Computed values

ZrPt2S2Se4 (Cm)
functional: PET-OMAD-S+D3(BJ) (machine-learned potential)
heat of formation: -0.74 eV atom⁻¹

Ga3BNSb3 (Amm2), in the unit cell of Ga3BNAs3
functional: DFT-r2SCAN
lowest zone-centre optic mode frequency (negative when imaginary): -33.08 cm^-1